crystal	case	theory	proportion of C 2p character in the vertically ionised molecular orbital [%]	proportion of Cl 3p character in the vertically ionised molecular orbital [%]	proportion of H 1s character in the vertically ionised molecular orbital [%]	proportion of Al 3s character in the vertically ionised molecular orbital [%]	hole-orbital RMS radius (vertical ionisation) [Å]
gaseous Al(iBu)Cl2	name: dichloro(isobutyl)aluminium	ωB97M-V//ωB97X-D3(BJ)	64	20	5	4	2.1